Compound, Symmetry, Case, Theory, Lowest Γ-point phonon frequency excluding acoustic modes (imaginary reported as negative) [cm^-1]
Cd4SSeTe2, R3m, -, Stillinger-Weber (force field), 41.76
Ba2GaNbO6, I4/mmm, lattice parameters set to Sr2GaNbO6 values, r2SCAN, 145.7